DFT results

YMn2B2 (space group I4/mmm), neutral Mn-on-Y antisite, 25-atom cell, from the pure elements / r2SCAN / formation energy 2.6 eV
orthorhombic Ru3CoRh2Al6 (space group Cmmm) / r2SCAN / electronic density of states near the Fermi level (within about 0.4 eV) 0.431 states/eV per atom